First-principles data

Crystal	Symmetry	System	Functional	Remark	Result	experiment
K2CdThO4	P2/m	neutral Cd vacancy, Cd-rich	DFT (r2SCAN)	-	formation energy E_f 4.9 eV	-
configuration 768744 of the defect formed by adding 1 N and 1 O to α-quartz SiO₂	-	-	PBEsol	-	energy relative to the starting structure -3.25 eV	-
spinel Ga₂ZnO₄	Fd-3m, No. 227	-	r²SCAN (on a learned potential's structures, which DFT didn't relax again where its forces were small, with any size correction from that potential's own relaxations)	-	Em(V_O) 1.24 eV	-
CsK2BN2	I4/mmm	-	DFT (r2SCAN)	-	mean atomic volume 21 A^3/atom	-
Ca3SiO5	P4/ncc	-	DFT (r2SCAN)	-	Eb (hydrogenic donor) 65.96 meV; effective Bohr radius of a hydrogenic donor 8.5 Å; static relative permittivity εr screening a point charge 13.1	-
SnSe, doped with 10^20.03 cm⁻³ Na, grown at 700 °C with anion share 1	-	-	HSE (33% exact exchange)	-	acceptor ionization energy EA 0.00300 eV	-
AgPt₅P	P4/mmm, No. 123	-	r²SCAN+rVV10	-	magnetic moment 0.0 μB per atom	-
ZrAu2	I4/mmm	-	r²SCAN+rVV10	-	formation energy from the elements -0.6 eV per atom	-
TaS2Cl2	C2/m	-	r²SCAN+rVV10	-	mean atomic volume 21 A^3/atom	-
NdCuAl	P-62m	-	DFT (r2SCAN)	4f moments left out	magnetic moment 0.0 μB per atom	saturation moment per atom = 0.6 μB (Fe2P type, printed per rare-earth atom)
In-doped Ag (dilute limit, +0.7 GPa, 425 °C)	-	-	DFT (PBEsol)	positive pressure is hydrostatic tension	solute–vacancy binding energy 0.0979 eV; solute–vacancy exchange barrier 0.472 eV; jump-rate prefactor 1.95 THz	-
AlTaN2	P63/mmc	(0001) surface	DFT (r2SCAN)	-	E_surf 3.1 J/m^2	-